DFT results

Within DFT-r2SCAN, the (100) surface of Sr2Cu3O5 (Cmmm) (ending in Sr2Cu3O5 over Sr2Cu3O5) is found to have a displacement of surface oxygen atoms away from the middle of the slab of -0.01 angstrom, a displacement of surface copper atoms away from the middle of the slab of -0.08 angstrom and a displacement of surface strontium atoms away from the middle of the slab of -0.06 angstrom.